formula; space group; system; functional; remark; result
Sc2Y3; C2/c; -; PBEsol; -; average volume per atom 28.1 Å3/atom
Pb4Se2SnTe3(010); C2/m; 6.7 Å slab; HISS; -; calculated energy band gap 0.00 eV
C3N6Sc2; R-3c; substitutional Ti on the Sc site, 1 in every 8 substituted; r2SCAN+rVV10; doubtful: the run may have ended in a false, metastable or unconverged electronic or spin state; "calculated largest energy gap near the Fermi level 2.629 eV; calculated energy gap between occupied and unoccupied states 0.000 eV"
InLaMg2Si; I4mm; substitutional Pb on the Mg site, 1 in every 10 substituted; r²SCAN; -; "cell length a 4.445 Å; lattice constant c 12.31 Å; mean distance between the dopant and its 8 nearest neighbours 3.071 Å; relative change in volume per atom 1.770 %"
AsN2SbTi4; P-6m2; substitutional Si on the As site, 1 in every 4 substituted; LDA; -; mean density of states in a window of roughly ±0.4 eV centred on E_F 0.554 states/eV per atom
NaGeBiTe3; P3m1; -; MACE-MPA-0 (machine-learned potential); -; E_form -0.41 eV atom⁻¹
rubidium hydrogen selenate; P1; neutral H vacancy (site 2 of 3), supercell of 42 atoms; HSE06; -; "avg. 1NN radial relaxation around the defect (+ outward, − inward) -0.016 Å; maximum host-atom displacement Δr_max 0.201 Å"
Cu2Fe2La3Si4; Immm; neutral Cu-on-La antisite (15-fold site), 33-atom supercell, elemental reference states; SevenNet-l3i5 (machine-learned potential); -; energy of formation 2.93 eV
InPtTh(10-10); P-62m; 6.5 Å slab; HSE06; doubtful: it includes the strain energy of another functional's geometry; surface formation energy 1.57 J/m^2
Cd4HgSeTe4(010); Cm; 9.1 Å slab; PET-MAD-S 1.6 (machine-learned potential); -; surface formation energy 0.26 J/m^2
CaRhZn(010); Pnma; 8.7 Å slab; LDA; -; mean density of states in a window of roughly ±0.2 eV centred on E_F 0.400 states/eV per atom
hexagonal GaO3Y; P6_3cm; substitutional Cu on the Ga site, 1 in every 6 substituted; HSE06; -; ΔE_sub 4.35 eV
cubic Laves phase Cr2Ti; -; substitutional Sb on the Cr site, 1 in every 16 substituted; LDA; -; mean density of states in a window of roughly ±0.4 eV centred on E_F 0.832 states/eV per atom
WAl5; P6322; Pb substituting for W, 1 in 8; mBEEF; -; mean density of states in a window of roughly ±0.4 eV centred on E_F 0.294 states/eV per atom
AcBiK2Se4; P2/m; substitutional Sr on the Ac site, 1 in every 4 substituted; r²SCAN; -; "cell length a 7.641 Å; b lattice parameter 4.420 Å; lattice constant c 8.099 Å; mean distance between the dopant and its 6 nearest neighbours 3.104 Å; relative change in volume per atom -0.594 %"
Cu3Ni; I4/mmm; substitutional Li on the Ni site, 1 in every 8 substituted; r²SCAN; -; "cell length a 3.567 Å; lattice constant c 7.023 Å; mean distance between the dopant and its 12 nearest neighbours 2.526 Å; relative change in volume per atom 0.362 %"
NiCo2Ge2; P-6m2; -; LDA; not the ground state; "mean density of states in a window of roughly ±0.2 eV centred on E_F 0.981 states/eV per atom; spin polarization P close to the Fermi level -39.19 %; largest single-site spin moment (m_max) 0.577 Bohr magnetons"
AgAu3Ba2Ga4; P-4m2; -; PBEsol; -; mean density of states in a window of roughly ±0.4 eV centred on E_F 0.538 states/eV per atom
Ag2CaS2(11-20); P-3m1; 8.3 Å slab; HSE06; -; calculated energy band gap 1.93 eV
ScInN2; Pm; Ga substituting for In (site 1 of 3), 1 in 6; DD-r2SCANH; -; "calculated largest energy gap near the Fermi level 2.514 eV; calculated energy gap between occupied and unoccupied states 2.514 eV"
Ir2Pt; I4/mmm; -; HSEsol+SOC; -; calculated energy band gap 0.00 eV
C4Nb2Ti3; C2/m; substitutional Si on the C site (next to 1 Nb and 5 Ti), 1 in every 12 substituted; r²SCAN; -; mean density of states in a window of roughly ±0.4 eV centred on E_F 0.358 states/eV per atom
Al3MgRu2; -; thin (110)-oriented layer, thickness: approx. 9 Å, indexing: ordered cell, substitution: In for outermost Al; HSE06; -; vacuum work function 4.27 eV
Co9Nb2Ta; -; thin (0001)-oriented layer, ~12 Å thick, indexed on the ordered crystal's axes; optB86b-vdW; -; "mean density of states in a window of roughly ±0.2 eV centred on E_F 1.031 states/eV per atom; spin polarization P close to the Fermi level -26.09 %; largest single-site spin moment (m_max) 1.012 Bohr magnetons"
CrPd4(001); I4/m; 7.7 Å slab; HSE06; not the ground state; "mean density of states in a window of roughly ±0.2 eV centred on E_F 0.385 states/eV per atom; spin polarization P close to the Fermi level 52.84 %; largest single-site spin moment (m_max) 3.828 Bohr magnetons"
Co2CuAl3; P4/mmm; -; r²SCAN; -; E_form -0.44 eV atom⁻¹
Hf4TiW; Amm2; -; r2SCAN-L; -; E_form 0.11 eV atom⁻¹
Ru5Si4Ta(101); P4/mmm; 5.7 Å slab; MACE-MPA-0 (machine-learned potential); -; surface formation energy 2.50 J/m^2
Y5P4S; I4/m; (110) surface, 12.5 Å film; HSE06; -; mean density of states in a window of roughly ±0.2 eV centred on E_F 0.163 states/eV per atom
NbSi8Ti6Zr; P2/m; neutral Ti vacancy (site 1 of 4), supercell of 32 atoms; BEEF-vdW; -; mean density of states in a window of roughly ±0.4 eV centred on E_F 0.650 states/eV per atom
Pb4Cd2TeSSe4; C2; -; r²SCAN; -; average volume per atom 27.8 Å3/atom
AsInPd3; P1; substitutional Ag on the In site (site 1 of 2), 1 in every 6 substituted; r²SCAN; -; ΔE_sub 1.22 eV